Co3V2O8 [Cmc21]; r2SCAN+U; C11: 195 GPa; C12: 86.1 GPa; C13: 93.8 GPa; C22: 228 GPa; C23: 95.0 GPa; C33: 214 GPa
YSn2Se4 [Cmcm]; r2SCAN+rVV10; interband contribution to ε2 at 0.5 eV: 18; interband contribution to ε2 at 0.75 eV: 8.4; interband contribution to ε2 at 1 eV: 4.5; interband contribution to ε2 at 1.25 eV: 2.3; interband contribution to ε2 at 1.5 eV: 2.3; interband contribution to ε2 at 2 eV: 6.7
Li2Ba2TeO6 [R-3m]; r2SCAN; number of electrons in occupied 5p states per Ba atom: 5.9; mean energy of the filled barium 5p states measured from the valence band edge: -10.73 eV; number of electrons in occupied 5s states per Te atom: 0.7; mean energy of the filled tellurium 5s states measured from the valence band edge: -8.70 eV; number of electrons in occupied 5p states per Te atom: 1.2; mean energy of the filled tellurium 5p states measured from the valence band edge: -4.80 eV
La3Co7Ni2 [R-3m]; r2SCAN; La 5d partial density of states at the Fermi level per eV per La atom: 0.18; La 4f partial density of states at the Fermi level per eV per La atom: 0.038; Co 3d partial density of states at the Fermi level per eV per Co atom: 0.30; Ni 3d partial density of states at the Fermi level per eV per Ni atom: 0.19
SrNi2P4 [I4/mmm]; r2SCAN; real part of the dielectric function at 633 nm: 5.9; optical dielectric constant (imaginary part, 633 nm): 14
TlV2Cl8 [C2/m]; r2SCAN+U+rVV10; average Bader volume per Tl atom: 31.3 Å³; average Bader volume per V atom: 10.2 Å³; average Bader volume per Cl atom: 32.6 Å³
Cs3Y2NpS6 [C2/m]; r2SCAN+rVV10 shifted to the HSE06 gap; index of refraction at 589 nm for light polarized perpendicular to the ab-plane: 2.23; index of refraction at 589 nm along a principal axis tilted 18° from a: 2.54; real part of the refractive index at 589 nm with the electric field 18° off the b axis: 2.55
Sc5HfCo6 [Cmmm]; r2SCAN; (ρλ)_max (worst transport axis): 16.2 ×10⁻¹⁶ Ω m²; spin polarization of the current: 47 %
TiNb4Mn5 [P4/mmm]; r2SCAN; bulk modulus B0: 223 GPa
Ta6C5 [C2/m]; r2SCAN; reflectivity at 450 nm: 54 %; reflectivity at 550 nm: 59 %; reflectivity at 633 nm: 61 %; reflectivity at 650 nm: 61 %
Ca2Ir3CuSn4 [P-4m2], 193Ir Mössbauer spectrum; r2SCAN; mean IS (vs. metallic Ir): 0.23 mm/s
Nd3Ga [Pm-3m]; r2SCAN; bulk modulus B0: 46 GPa
La2PtTe [R3m]; r2SCAN+rVV10; calculated fundamental gap including spin–orbit effects: 0.00 eV
Zr2Mn4Al3C3 [C2/c]; r2SCAN; mean atoms-in-molecules (AIM) charge on Zr: 1.65 e; mean atoms-in-molecules (AIM) charge on Mn: 0.38 e; mean atoms-in-molecules (AIM) charge on Al: -0.03 e; mean atoms-in-molecules (AIM) charge on C: -1.58 e
Au5Zn4Sn [P4/mmm]; r2SCAN; Fermi-level density of states: 0.26 per eV per atom
Na3LiH4 [Cmmm]; r2SCAN; calculated direct band gap: 4.51 eV
KRhP [P4/nmm]; r2SCAN+rVV10; formation energy per atom: -0.70 eV atom⁻¹
Nb6MoMn [I4/mmm]; r2SCAN; NN Nb–Mn separation: 2.78 Å; NN Nb–Mo separation: 2.78 Å; closest Nb–Nb contact distance: 2.82 Å
La2MgCo5B2 [P4/mbm]; r2SCAN; spontaneous magnetization: 0.044 T; spin polarisation P(EF): 17 %
Y3CoNi2 [Pnma]; r2SCAN; formation energy per atom: -0.22 eV atom⁻¹
Ca13Y6F43 [R3]; r2SCAN; bulk modulus B0: 91 GPa
SrSn5Te7 [Cmcm]; r2SCAN+rVV10; calculated fundamental gap including spin–orbit effects: 0.00 eV
Sr4Cu2WMoO12 [P4/m]; r2SCAN+U; NN Mo–O separation: 1.91 Å; NN W–O separation: 1.92 Å; NN Cu–O separation: 1.97 Å; NN Sr–O separation: 2.63 Å
MnWO4 [C2/c]; r2SCAN+U; spacing between the uppermost valence band and the next one of like spin: 0.11 eV